formula	system	theory	remark	W 4f7/2 binding energy (referenced to the Fermi level, calibrated to one measured line) [eV]	W 4f7/2 binding energy shift relative to the substrate peak [eV]
bare W(110)	surface W atom (bonded to 10 W, and to O of the adsorbate; 0.1 Å above the adsorbate-free surface's top heavy atom; one of 2 alike) beside intact adsorbed Mo(CO)6, coverage 0.88 per nm²	RPBE ΔSCF on r2SCAN+rVV10 geometries	its lab check passed, but had no case like this; at best metastable, as a reacted form is lower	31.36	-0.03